| Crystal | Space group | System | Theory | Remark | Result | experimental value |
|---|---|---|---|---|---|---|
| ZrSn3Se8 | P-3m1 | I substituting for Se (next to 3 Sn), 1 in 24 | PBE+D3(BJ) | - | energy of substitution -0.5 eV | - |
| Ge3C (11-20) surface | No. 156 | slab thickness = 3.6 Å | PBE | - | DOS near EF (about ±0.2 eV) 0.171 states/eV per atom | - |
| trigonal SrGe2 (11-20) surface | - | slab thickness = 8.2 Å | LDA | doubtful: it includes the strain energy of another functional's geometry | E_surf 0.9 J/m^2 | - |
| B6N3As2P | P31m | (10-10) surface, 13.4 Å film | PBEsol | - | EA 4.0 eV | - |
| Be2KBO3F2 | No. 155 | neutral Vac_K center, supercell of 36 atoms | PBEsol | - | total magnetization of the cell 0.996 Bohr magnetons; largest on-site spin moment 0.105 Bohr magnetons | - |
| Ga3In2As3N2 | No. 5 | - | PET-MAD-S 1.6 (machine-learned potential) | - | Voigt–Reuss–Hill shear modulus 47.37 GPa; modulus of elasticity (Hill average) 120.3 GPa; maximum zone-centre vibrational frequency of the computational cell 550.6 1/cm; enthalpy of mixing ΔH_mix from the C2 end members In2Ga3As5 and In2Ga3N5 137.9 meV atom⁻¹; Poisson's ratio νH in the Hill approximation 0.270; empirical Vickers hardness estimate 7.153 GPa | - |
| SiGe5C6 (10-10) surface | No. 157 | slab thickness = 9.5 Å | LDA | doubtful: it includes the strain energy of another functional's geometry | E_surf 1.3 J/m^2 | - |
| Ag4Br3Cl | No. 221 | neutral Cl_i center, 32-atom cell, chemical potentials of the pure elements | PET-OMat-S+D3(BJ) (machine-learned potential) | - | defect formation energy 0.1 eV | - |
| InSc7N8 | No. 12 | neutral Vac_N center (site 3 of 3), 32-atom cell, chemical potentials of the pure elements | r2SCAN | doubtful: it includes the strain energy of another functional's geometry | defect formation energy 3.3 eV | - |
| LiC | No. 71 | neutral Vac_Li center, biaxial ε∥ = -1.2% on (001), 32 atoms/cell | PBE | - | total magnetization of the cell 0.982 Bohr magnetons; largest on-site spin moment 0.059 Bohr magnetons | - |
| LaYGeO5 | Pc | - | r2SCAN | - | a-axis lattice constant 9.385 Å; b-axis lattice constant 7.227 Å; lattice constant c 6.952 Å | - |
| Fe | No. 225 | - | LDA | doubtful | bulk modulus B0 344 GPa | Fe (bcc, Im-3m): bulk modulus 168.3 GPa |
| SrHBr | No. 129 | neutral Br_i center, supercell of 24 atoms | PBE | doubtful: a label or description may not fit the structure that was computed | calculated widest band gap in the vicinity of the Fermi level 2.542 eV; calculated occupied-unoccupied gap 0.676 eV | - |
| Be2IBr3 | No. 8 | - | PBE+D3(BJ) | - | bulk modulus B0 10 GPa | - |
| InS | No. 12 | two-dimensional crystal, thickness of 2 layers | r2SCAN+D4 | - | average electron effective mass 0.41 m0 | - |
| GaIn2P3 (010) surface | No. 44 | slab thickness = 6.1 Å | PET-OMAD-S (machine-learned potential) | - | E_surf 0.8 J/m^2 | - |
| Sc4InN5 | C2/m | (100) surface, 18.4 Å film | r2SCAN | - | ionization potential 3.3 eV | - |
| BaSrSbVO6 | No. 6 | - | PBE | - | atomic volume 18 Å3/atom | - |
| Fe2CoNi | P4/mmm | (110) surface, 4.1 Å film | PBEsol | doubtful: the cells may differ in a second way, such as a distortion that only some of them made, so their differences needn't come from the stated change | average distance from each atom to its closest neighbor 2.343 Å; extent of the slab's atomic coordinates along the surface normal 2.190 Å; separation of the closest pair of atoms 2.333 Å | - |
| Sn2CuAuNi4 | No. 166 | - | PET-OMat-S (machine-learned potential) | - | c11 228.1 GPa; c12 119.9 GPa; c13 99.67 GPa; c33 228.7 GPa; c44 23.90 GPa | - |
| GeSi2N4 (010) surface | No. 11 | slab thickness = 5.9 Å | optB88-vdW | - | EA 4.7 eV | - |
| ThB2C | R-3m | P substituting for B, 1 in 12 | PBEsol | - | energy of substitution 0.9 eV | - |
| Mo3Ta3N4 | No. 99 | - | PBE | - | DOS near EF (about ±0.4 eV) 0.344 states/eV per atom | - |
| In3AlAs4 | No. 215 | - | PET-MAD-S 1.6 (machine-learned potential) | - | Voigt–Reuss–Hill shear modulus 28.26 GPa; modulus of elasticity (Hill average) 73.00 GPa; enthalpy of mixing ΔH_mix from the F-43m end members InAs and AlAs 9.351 meV atom⁻¹; Poisson's ratio νH in the Hill approximation 0.292; empirical Vickers hardness estimate 4.267 GPa; polycrystalline longitudinal elastic wave velocity vl 4.309 km s⁻¹ | - |